Ga-substituted 3C-SiC (F-43m, 0.926% of the C sublattice, dopant concentration 4.5×10²⁰ cm⁻³), periodic array of neutral dopants, at the undoped r2SCAN lattice, no spin-orbit coupling by LAK on r²SCAN geometries (remark: not checked against measurements; one dopant per cell can't show mixed charge states) → number of free charge carriers in the host bands per impurity atom 0.00
bare copper(111), reaction [C4H9S]* + Ru(dmbd)(CO)3 → [C4H9S]Ru(dmbd)(CO)2* + CO (Ru(dmbd)(CO)3 = tricarbonyl(2,3-dimethylbutadiene)ruthenium) at a full inhibitor layer of butanethiol (bound by BuSH → C4H9S* + ½ H2; 6.1 per nm²), less one molecule per cell,, 1.48 nm² cell by rev-vdW-DF2//r²SCAN+rVV10 (remark: not checked against measurements; a spectator ligand has slipped on or left its metal) → reaction energy from the separated reactants to the adsorbed products 2.92 eV, reaction energy including product desorption, relative to the separated reactants 2.67 eV
hydroxylated α-Al2O3(0001) slab carrying 15.3 bridging OH groups per square nanometer of surface, Hf atom (in H2HfO2; bonded to 2 O, and to 3 O of the surface) of the adsorbed product of the step O-H* + O-Hf(OH)3* → (O)2Hf(OH)2* + H2O (earlier: HfCl4 binds at O-H and loses Cl as HCl, then H2O replaces the grafted group's Cl with OH, releasing HCl (three times)), coverage 0.73 per nm² by r²SCAN+rVV10 (remark: the product may have lower forms) → Hf-O bond length (min) 1.96 angstrom, longest Hf-O bond distance 2.00 angstrom, distance from Hf to the nearest surface O atom 1.95 angstrom, max. Hf-O bond length (adsorbate-substrate) 2.33 angstrom, height above the topmost non-hydrogen atom of the adsorbate-free surface 1.4 angstrom
GeH2 adsorbed on α-cristobalite SiO2(101) with 4.9 × 10¹⁴ single silanols per cm², coverage 0.61 per nm², reacted: GeOH3 (with OH from the surface, on Si) by RPBE-D3//r²SCAN+rVV10 (remark: the same calculation in r2SCAN+rVV10 missed its lab check; other products may be lower) → energy change on reactive adsorption of the gas-phase molecule (negative if exothermic) -0.75 eV